With DFT-r2SCAN, we obtain for the (11-20) surface of B6TeO12 (P6) an ionization energy of 7.42 eV. With DFT-r2SCAN, we obtain for the (10-1) surface of Hf3TiNi4Ge4 (Pm) (no spin) a surface energy of 2.02 J/m2. Calculations on TiMo3N4 (P63mc, No. 186) with Meep, on r²SCAN yield a wire-grid extinction ratio at 365 nm of 33.6 dB and a wire-grid transmittance at 365 nm of 65 %. Calculations on YTh3C2As2 (R-3m, No. 166) (spin-orbit: if heavy) with the Boltzmann equation for a metal (on r²SCAN's electron-phonon coupling, with PBEsol's spin-orbit correction) yield a phonon-limited resistivity at 300 K of 116.96 μΩ cm, a phonon-limited resistivity at 300 K along the best direction in r2SCAN, with any correction for spin-orbit coupling of 83.97 μΩ cm, a ratio of the highest to the lowest resistivity by direction in r2SCAN, with any correction for spin-orbit coupling of 6.50, a mean free path of electrons at 300 K of 3.3 nm, a Drude lifetime of the electrons at 300 K in r2SCAN, with any correction for spin-orbit coupling of 6.4 fs and a resistivity at 300 K of a square wire 8 nm wide in r2SCAN, with any correction for spin-orbit coupling of 108.6 μΩ cm.